DFT-r2SCAN gives CeBaCs2O4 (space group P2/m) an electron density of states mass of 21 m_e, an effective density of conduction states at 300 K of 2.4e+21 per cm³, a distance to the next conduction band of 0.02 eV, a hole mass of 1.7 m_e, a hole density of states mass of 4.0 m_e and an effective density of valence states at 300 K of 2e+20 per cm³.

DFT-r2SCAN predicts that Am2SrBaO6 (space group P21/m) has an electron density of states mass of 4.1 m_e, an effective density of conduction states at 300 K of 2.1e+20 per cm³, a distance to the next conduction band of its spin of 0.17 eV, a hole mass of 3.5 m_e, a hole density of states mass of 5.8 m_e and an effective density of valence states at 300 K of 3.5e+20 per cm³.

r²SCAN+U+rVV10 predicts that CoTc2O8 (space group P-3m1) has an electron density of states mass of 6.0 m_e, an effective density of conduction states at 300 K of 3.7e+20 per cm³, a distance to the next conduction band of its spin of 0.05 eV, a distance to the conduction bottom of the other spin of 0.12 eV, a hole mass of 4.6 m_e and a hole density of states mass of 5.6 m_e.

DFT-r2SCAN gives Y2Ti2O7 (yttrium dititanate) (space group C2/m) an electron density of states mass of 17 m_e, an effective density of conduction states at 300 K of 1.8e+21 per cm³, a distance to the next conduction band of 0.00 eV, a hole mass of 2.3 m_e, a hole density of states mass of 2.7 m_e and an effective density of valence states at 300 K of 1.1e+20 per cm³.

r²SCAN+rVV10 predicts that C5H6O4S3 (space group C2/c) has an electron density of states mass of 6.2 m_e, an effective density of conduction states at 300 K of 3.8e+20 per cm³, a distance to the next conduction band of 0.00 eV, a hole mass of 1.3 m_e, a hole density of states mass of 2.4 m_e and an effective density of valence states at 300 K of 9.2e+19 per cm³.

r²SCAN+rVV10 predicts that C14H18Br2N2O2 (space group P21/c) has an electron density of states mass of 7.0 m_e, an effective density of conduction states at 300 K of 4.6e+20 per cm³, a distance to the next conduction band of 0.00 eV, a hole mass of 17 m_e, a hole density of states mass of 12 m_e and an effective density of valence states at 300 K of 1.1e+21 per cm³.

r²SCAN+rVV10 gives TiF4 (titanium tetrafluoride) (space group I4/mmm) an electron density of states mass of 3.8 m_e, an effective density of conduction states at 300 K of 1.9e+20 per cm³, a distance to the next conduction band of 1.23 eV, a hole mass of 3.4 m_e, a hole density of states mass of 9.2 m_e and an effective density of valence states at 300 K of 7e+20 per cm³.

DFT-r2SCAN gives TiLi2Rb3F9 (space group P-3m1) an electron density of states mass of 45 m_e, an effective density of conduction states at 300 K of 7.6e+21 per cm³, a distance to the next conduction band of 0.00 eV, a hole mass of 5.4 m_e, a hole density of states mass of 9.8 m_e and an effective density of valence states at 300 K of 7.7e+20 per cm³.

DFT-r2SCAN gives GaInCu2S4 (space group I-4) an electron density of states mass of 0.14 m_e, an effective density of conduction states at 300 K of 1.4e+18 per cm³, a distance to the next conduction band of 1.51 eV, a hole mass of 1.1 m_e, a hole density of states mass of 1.7 m_e and an effective density of valence states at 300 K of 5.6e+19 per cm³.

r²SCAN+rVV10 gives C16H16BrNO2 (space group P-1) an electron density of states mass of 4.2 m_e, an effective density of conduction states at 300 K of 2.1e+20 per cm³, a distance to the next conduction band of 0.08 eV, a hole mass of 15 m_e, a hole density of states mass of 7.5 m_e and an effective density of valence states at 300 K of 5.2e+20 per cm³.

DFT-r2SCAN predicts that La6Ge2VS14 (space group P3) has an electron density of states mass of 2.1 m_e, an effective density of conduction states at 300 K of 7.4e+19 per cm³, a distance to the next conduction band of its spin of 0.05 eV, a hole density of states mass of 12 m_e, an effective density of valence states at 300 K of 1.1e+21 per cm³ and a distance to the next valence band of its spin of 0.07 eV.

r²SCAN+U gives CoV5P6O24 (space group P1) an electron density of states mass of 12 m_e, an effective density of conduction states at 300 K of 1e+21 per cm³, a distance to the next conduction band of its spin of 0.51 eV, a distance to the conduction bottom of the other spin of 0.27 eV, a hole mass of 23 m_e and a hole density of states mass of 8.5 m_e.

r²SCAN+U predicts that Rb7SmFe6O34P8 (space group P-1) has an electron density of states mass of 14 m_e, an effective density of conduction states at 300 K of 1.3e+21 per cm³, a distance to the next conduction band of its spin of 0.01 eV, a hole density of states mass of 11 m_e, an effective density of valence states at 300 K of 9.5e+20 per cm³ and a distance to the next valence band of its spin of 0.10 eV.

r²SCAN+U+rVV10 gives FeC2O4·2H2O (space group C2/c) an electron density of states mass of 3.5 m_e, an effective density of conduction states at 300 K of 1.6e+20 per cm³, a distance to the next conduction band of its spin of 0.06 eV, a hole density of states mass of 26 m_e, an effective density of valence states at 300 K of 3.3e+21 per cm³ and a distance to the next valence band of its spin of 0.00 eV.

DFT-r2SCAN gives Ta2Sr4O9 (space group Pbcn) an electron density of states mass of 0.69 m_e, an effective density of conduction states at 300 K of 1.5e+19 per cm³, a distance to the next conduction band of 0.26 eV, a hole mass of 14 m_e, a hole density of states mass of 8.2 m_e and an effective density of valence states at 300 K of 5.9e+20 per cm³.

r²SCAN+rVV10 predicts that C23H13Cl2NO (space group P-1) has an electron density of states mass of 6.8 m_e, an effective density of conduction states at 300 K of 4.5e+20 per cm³, a distance to the next conduction band of 0.03 eV, a hole mass of 14 m_e, a hole density of states mass of 10 m_e and an effective density of valence states at 300 K of 7.9e+20 per cm³.